At the PET-OMat-S (machine-learned potential) level, intermetallic ZrNb2 [Fd-3m, cubic] (remark: without LO-TO splitting) shows a highest optical phonon frequency at Γ of 283 cm^-1.
At the PET-MAD-S 1.6 (machine-learned potential) level, Li2TlAl [Fm-3m] (remark: without LO-TO splitting) shows a highest optical phonon frequency at Γ of 337 cm^-1.
According to GGA-PBEsol, copper aluminum telluride (CuAlTe2) [I-42d, tetragonal] (uniaxial strain ε = +1.2% along [110]) (remark: without LO-TO splitting) has a highest optical phonon frequency at Γ of 320 cm^-1.
At the r²SCAN level, B2NP [P-4m2, tetragonal] (remark: without LO-TO splitting) shows a highest optical phonon frequency at Γ of 921 cm^-1.
According to SevenNet-0 (machine-learned potential), PtNi3Ge4 [Pmc21] (remark: without LO-TO splitting) has a highest optical phonon frequency at Γ of 239 cm^-1.
At the PET-MAD-S 1.6 (machine-learned potential) level, Li6SnWS8 [P-42m] (remark: without LO-TO splitting) shows a highest optical phonon frequency at Γ of 476 cm^-1.
At the r²SCAN level, intermetallic Cs4PtPd [R-3m, rhombohedral] (remark: without LO-TO splitting) shows a highest optical phonon frequency at Γ of 60 cm^-1.
At the PET-OMat-S (machine-learned potential) level, gold vanadium oxide (AuVO2) [R-3m, rhombohedral] (remark: without LO-TO splitting) shows a highest optical phonon frequency at Γ of 606 cm^-1.